Calculated properties

compound & symmetry & theory & volume [Å³/atom] \\
\hline
PuLa$_2$Tl$_3$Te$_6$ & C2/m & r2SCAN+rVV10 & 36.7 \\
AmMnSe$_3$ & Cmcm & r²SCAN & 22.4 \\
Al$_2$RhNiCo$_2$Mn$_2$ & P$\bar{4}$m2 & r²SCAN & 12.2 \\
C16H16N2O2S2 & C2/c & r2SCAN+rVV10 & 10.1 \\
NbBr$_3$F$_6$ & P$\bar{1}$ & r2SCAN+rVV10 & 20.1 \\
FePdBr5 & C2/c & r2SCAN+U+rVV10 & 30.7 \\
Pd$_2$ScSi$_2$ & P4/nmm & r²SCAN & 16.1 \\
MoNb$_5$Ta$_4$ & P4/mmm & r²SCAN & 17.8 \\
V6Rh5Pt & Immm & r²SCAN & 13.7 \\
SrAg$_2$TlCl$_8$ & P2/m & r2SCAN+rVV10 & 26.6 \\
Rb2KCeBr6 & P21/c & r2SCAN+U & 39.6 \\
SrGa & P-1 & r²SCAN & 29.4 \\